DFT results

1. DyFe2PaO8 (I-4m2): hybrid DFT (HSE06) (remark: 4f moments left out) size of the largest magnetic moment inside any iron atomic sphere 3.81 Bohr magnetons, size of the largest magnetic moment inside any oxygen atomic sphere 0.14 Bohr magnetons
2. CaF$_6$V (P$\bar{1}$): hybrid DFT (HSE06) size of the largest magnetic moment inside any vanadium atomic sphere 0.78 Bohr magnetons
3. Br$_8$K$_3$Mn$_2$ (R$\bar{3}$m): hybrid DFT (HSE06) size of the largest magnetic moment inside any manganese atomic sphere 4.24 Bohr magnetons
4. BrI$_2$V (Amm2): hybrid DFT (HSE06) size of the largest magnetic moment inside any vanadium atomic sphere 1.84 Bohr magnetons